Calculated properties

| crystal | symmetry | system | measured | theory | remark | result |
|---|---|---|---|---|---|---|
| PbSi₃C₂Ge₂ | Cmm2 | - | - | GGA-PBEsol | - | average DOS within approximately ±0.2 eV of the Fermi level 0.274 states/eV per atom |
| Ti₂PdPt | Pmm2 | - | - | GGA-PBEsol | - | average DOS within approximately ±0.2 eV of the Fermi level 1.085 states/eV per atom; Fermi velocity averaged over the Fermi surface 3.157 10⁵ m/s |
| TaGeSi | I4mm | same cell size and shape as WGeSi | - | GGA-PBE | - | average DOS within approximately ±0.2 eV of the Fermi level 0.270 states/eV per atom; Fermi velocity averaged over the Fermi surface 7.860 10⁵ m/s |
| Cr₃Si (trichromium silicide) | Fm-3m | - | - | MS2 | doubtful | average DOS within approximately ±0.2 eV of the Fermi level 0.406 states/eV per atom; Fermi velocity averaged over the Fermi surface 3.253 10⁵ m/s; spin polarization ratio near the Fermi energy -94.49 %; max. atomic spin moment ms 1.642 μ_B |
| NbGe₃ | Pm-3n | - | - | SCAN | - | average DOS within approximately ±0.2 eV of the Fermi level 1.013 states/eV per atom |
| ZrNi₅ | F-43m | - | - | GGA-PBEsol | - | average DOS within approximately ±0.2 eV of the Fermi level 1.155 states/eV per atom |
| Cd2AsCl | R-3m | at 6 GPa | - | WC | - | average DOS within approximately ±0.2 eV of the Fermi level 0.204 states/eV per atom; Fermi velocity averaged over the Fermi surface 6.228 10⁵ m/s |
| Hf3Ti2CN4 | R3m | - | - | WC | - | average DOS within approximately ±0.2 eV of the Fermi level 0.341 states/eV per atom |
| MoVS₄ | P-6m2 | - | - | rev-vdW-DF2 | - | average DOS within approximately ±0.2 eV of the Fermi level 0.344 states/eV per atom; spin polarization ratio near the Fermi energy -32.91 %; max. atomic spin moment ms 0.649 μ_B |
| Pt₂Ir₂SiGe₃ | Pm | same cell size and shape as Pt₂Ni₂SiGe₃ | - | DFT-LDA | - | average DOS within approximately ±0.2 eV of the Fermi level 0.154 states/eV per atom |
| PdAg₅Sn₂ | Pmm2 | +3% (100) biaxial strain, out-of-plane dimension fixed | - | GGA-PBE | doubtful | average DOS within approximately ±0.2 eV of the Fermi level 0.291 states/eV per atom; strain energy per atom 17.62 meV per atom |
| MoNiP₂ | P-3m1 | (0001) plane strained biaxially by +1.6% | - | GGA-PBE | - | average DOS within approximately ±0.2 eV of the Fermi level 0.292 states/eV per atom |
| Hf₂W | Fmmm | same cell size and shape as Nb₂W | - | DFT-LDA | - | average DOS within approximately ±0.2 eV of the Fermi level 1.250 states/eV per atom; Fermi velocity averaged over the Fermi surface 4.155 10⁵ m/s |
| La2RuAlO6 | P4/mmm | at 3 GPa | - | GGA-PBEsol | - | average DOS within approximately ±0.2 eV of the Fermi level 0.348 states/eV per atom; spin polarization ratio near the Fermi energy -4.11 %; max. atomic spin moment ms 0.128 μ_B |
| PdNiGe₂ | Pmc2₁ | (001) plane strained biaxially by -3% | - | r²SCAN | - | average DOS within approximately ±0.2 eV of the Fermi level 0.276 states/eV per atom; strain energy per atom 13.62 meV per atom; ⟨σ∥⟩ (tension positive) -4.574 GPa |
| WMo3N2 | Imm2 | - | - | WC | - | average DOS within approximately ±0.2 eV of the Fermi level 0.544 states/eV per atom |
| RuNi | R-3m | +1.5% biaxial strain in the (0001) plane | - | PBE+SOC | - | average DOS within approximately ±0.2 eV of the Fermi level 1.442 states/eV per atom; Fermi velocity averaged over the Fermi surface 3.439 10⁵ m/s |
| Mn3AlC | Pm-3m | at 10 GPa | Mn3AlC (perovskite type, Pm-3m) at ambient pressure: ordered moment = 1.25 μB (for Mn) | DFT-LDA | - | average DOS within approximately ±0.2 eV of the Fermi level 0.866 states/eV per atom; spin polarization ratio near the Fermi energy -6.97 %; max. atomic spin moment ms 1.058 μ_B |
| La2TiRuO6 | P4/mmm | at 4 GPa | - | SCAN | - | average DOS within approximately ±0.2 eV of the Fermi level 0.252 states/eV per atom |
| CoNi2Si6 | Immm | -2.4% biaxial strain in the (001) plane, other dimensions held | - | DFT-LDA | - | average DOS within approximately ±0.2 eV of the Fermi level 0.126 states/eV per atom; strain energy per atom 21.33 meV per atom; ⟨σ∥⟩ (tension positive) -11.92 GPa |
| RhCo | P3m1 | - | - | r²SCAN | - | average DOS within approximately ±0.2 eV of the Fermi level 1.106 states/eV per atom; Fermi velocity averaged over the Fermi surface 3.308 10⁵ m/s; spin polarization ratio near the Fermi energy -21.08 %; max. atomic spin moment ms 2.040 μ_B |
| Re₂SSeTe₂ | P3m1 | same cell size and shape as W₂SSeTe₂ | - | rev-vdW-DF2 | - | average DOS within approximately ±0.2 eV of the Fermi level 0.931 states/eV per atom; max. atomic spin moment ms 0.004 μ_B |
| rock-salt hafnium nitride | Fm-3m | - | - | revTPSS | - | average DOS within approximately ±0.2 eV of the Fermi level 0.303 states/eV per atom; Fermi velocity averaged over the Fermi surface 10.91 10⁵ m/s |
| W4Te3S5 | - | sheet, -1.5% biaxial strain in its plane | - | WC | - | average DOS within approximately ±0.2 eV of the Fermi level 0.268 states/eV per atom |